Simulation summary

At the DFT-r2SCAN level, YW15Ru48 (space group Fmm2) shows a magnetization M of 0.0 μB/atom.
At the DFT-r2SCAN level, SrBi2Te4 (space group Pnma) shows a ΔHf of -0.7 eV/atom.
At the DFT-r2SCAN level, a Lu2Cu2Sn(211) slab (space group P4/mbm) shows an E_surf of 1.3 J/m^2.
At the DFT-r2SCAN level, an AgAsSe2(01-15) slab (space group R-3m) (remark: perhaps lowered by a distortion) shows an E_surf of 0.2 J/m^2.
At the DFT-r2SCAN level, interstitial Li in ZnBeGe2N4 (space group I-4) (remark: may include the filling of a band) shows an Eb of one added Li atom of -2.32 eV and a voltage on addition of one Li atom of -2.32 V.
At the DFT-r2SCAN level, a Nb5Mo5Si6(40-3) slab (space group Cm) shows an E_surf of 2.6 J/m^2.
According to DFT-r2SCAN, a NiRh3(0001) slab (space group P63/mmc) has a work function Φ of 5.0 eV.
At the DFT-r2SCAN level, NiO2 (space group Pa-3) shows a ΔHf of -0.7 eV/atom.
At the r2SCAN+U level, ScPO4 (space group Pnma) shows an incompressibility of 50 GPa.
According to r2SCAN+rVV10, a SnSe3(010) slab (space group Cmcm) (remark: perhaps lowered by a distortion) has an E_surf of 0.1 J/m^2.
According to a hydrogen-like model (on r2SCAN+rVV10's band mass), interstitial Al in Ag2HgSiTe2Se2 (space group C2) (remark: a hydrogen-like estimate) has a donor level below the CBM (HSE06) of 0.01 eV.
According to DFT-r2SCAN, CeThCN (space group R3m) has an incompressibility of 121 GPa.
At the DFT-PBEsol level, Ta4GaC3 (space group P63/mmc) shows an incompressibility of 256 GPa.
According to r2SCAN+U+rVV10, LiCrGeO4 (space group P4322) has an average volume per atom of 10 Å³/atom.
At the r2SCAN+rVV10, against HSE06's band edges level, a N interstitial defect (N_{i}) in SrCaMgP2 (space group Cmc21) shows an acceptor transition level relative to the valence band maximum of 0.84 eV and a depth of the defect's deepest level from the nearer band edge of 0.84 eV.
At the r2SCAN+U level, Zn7Ni8CoO16 (space group R-3m) (remark: the magnetic order is undecided) shows a highest magnetic moment on any atom of 2.58 Bohr magnetons, a saturation magnetic polarisation Js of 0.04 T and a min(E_non-FM) − EFM of -22 meV per magnetic atom.
At the r2SCAN+rVV10 level, Ca3Hg (space group Pnma) (remark: the magnetic order is undecided) shows a magnetization M of 0.0 μB/atom.
At the DFT-HSE06 level, Na2PbI4 (space group Cmmm) shows a computed minimum direct energy gap of 3.74 eV.
At the DFT-r2SCAN level, a Mn2FeSn(100) slab (space group Imm2) shows an E_surf of 1.4 J/m^2.
At the r2SCAN+rVV10 level, a ZrSnTe4(041) slab (space group Cmc21) shows an E_surf of 0.2 J/m^2.
According to DFT-r2SCAN, Sr5Ga6O14 (space group P21/c) has an average volume per atom of 15 Å³/atom.
According to DFT-r2SCAN, a dilute Ag solute in Ti3NbN4 (space group Pm-3m) has a solution enthalpy ΔH_sol of silver of 3.18 eV, an enthalpy of solution of Ag at saturation of 3.18 eV and a change in supercell volume due to one Ag atom of 5.6 Å3.
According to the study of doping limits (r2SCAN, against HSE06's band edges), ZnScGaO4 (space group R3m) has an n-type Fermi-level pinning position below the conduction band edge of 0.75 eV and a lowest Fermi level attainable by p-type doping, referenced to the VBM of 2.09 eV.
According to DFT-r2SCAN, W2FeB2 (space group Immm) has a ΔHf of -0.4 eV/atom.
At the r2SCAN+U level, Sr2CrWO6 (space group C2/m) shows a ρ of 6.94 g cm⁻³ and an energy relative to competing phases of 15 meV/atom.
At the r2SCAN+U level, a CaTiMo(PO4)3(11-26) slab (space group R3c) (remark: perhaps lowered by a distortion) shows an E_surf of 0.9 J/m^2.
According to optB86b-vdW, SbTeSe (space group C2/m) has a magnetization M of 0.0 μB/atom.
According to DFT-r2SCAN, Ti4GeSb2 (space group I4/mcm) has an average volume per atom of 19 Å³/atom.
According to DFT-HSE06, HoAgTe2 (space group P-421m) has a ΔHf of -1.1 eV/atom.
At the r2SCAN+rVV10 level, a La2Te2S(001) slab (space group Cmc21) (remark: may be polar) shows an E_surf of 0.7 J/m^2.
According to r2SCAN+rVV10, RbAu3Se2 (space group P-3m1) has an incompressibility of 21 GPa.
According to r2SCAN+U, Ga7Ti8IrF48 (space group P-1) has a modulus of rigidity of 33 GPa and an E-modulus of 73 GPa.